[PET-OMat-S (machine-learned potential)] In2Ag3Sn2 (C2/m, No. 12): ΔHf = 0.02 eV atom⁻¹
[PET-OMAD-S (machine-learned potential)] HfMo3N4 (P-3m1, No. 164): ΔHf = -0.81 eV atom⁻¹
[DFT-PBE] ReNBr (P-6m2) (remark: doubtful: it includes the strain energy of another functional's geometry): ΔHf = 0.60 eV atom⁻¹
[DFT-PBE] NbSTe (P-6m2, No. 187) (remark: doubtful: it includes the strain energy of another functional's geometry): ΔHf = -0.69 eV atom⁻¹
[PBE+D4] Zn6P3BrCl2 (P31m, No. 157) (remark: doubtful: it includes the strain energy of another functional's geometry): ΔHf = -0.49 eV atom⁻¹
[DFT-r2SCAN] LiAuS2 (P1, No. 1) (remark: doubtful: it includes the strain energy of another functional's geometry): ΔHf = -0.48 eV atom⁻¹
[optB86b-vdW] Mo8N5 (Cmmm, No. 65) (remark: doubtful: it includes the strain energy of another functional's geometry): ΔHf = -0.44 eV atom⁻¹
[DFT-r2SCAN] AgPdNi2Si4 (Pm) (remark: doubtful: it includes the strain energy of another functional's geometry): ΔHf = -0.15 eV atom⁻¹
[DFT-PBE] RbNaO8I2 (R-3m, No. 166) (remark: doubtful: it includes the strain energy of another functional's geometry): ΔHf = -0.63 eV atom⁻¹
[revPBE+D3(BJ)] Al2AsSb (R3m, No. 160): ΔHf = -0.14 eV atom⁻¹
[DFT-PBEsol] In2GaTe3 (Immm, No. 71) (remark: doubtful: it includes the strain energy of another functional's geometry): ΔHf = -0.25 eV atom⁻¹
[DFT-PBEsol] CsMoF3 (Pm-3m, No. 221): ΔHf = -1.79 eV atom⁻¹
[DFT-PBEsol] TaMoS3Se (P3m1, No. 156) (remark: doubtful: it includes the strain energy of another functional's geometry): ΔHf = -1.01 eV atom⁻¹
[rSCAN] Zr3GeO8 (Pmm2) (remark: doubtful: it includes the strain energy of another functional's geometry): ΔHf = -3.19 eV atom⁻¹
[PBE+U] Cs2MnO2 (Ibam, No. 72): ΔHf = -1.55 eV atom⁻¹
[DFT-PBEsol] HfZr2MoSi4 (Pmmm): ΔHf = -0.46 eV atom⁻¹